First-principles data

GaAl2B2As5 (space group R3m) by DFT (LDA) (remark: doubtful: the gap is so narrow that the bands may be inverted) → orientationally averaged effective hole mass (harmonic average) 0.199 m_e
ZnGa2S2Te2 (space group C2, no. 5) by DFT (r2SCAN) (remark: doubtful) → orientationally averaged effective hole mass (harmonic average) 0.297 m_e